Within HSE06, Ga3Sb2N [Cmc2_1] (remark: doubtful: it includes the strain energy of another functional's geometry) is found to have a mixing energy relative to GaN and GaSb in the P63mc structure of 204.4 meV per atom.